Within HSE06, C6H14N2O10 in No. 2 is found to have a calculated bandgap energy of 4.27 eV.
Within HSE06, Ge1 I6 Mg2 in No. 162 is found to have a calculated bandgap energy of 3.41 eV.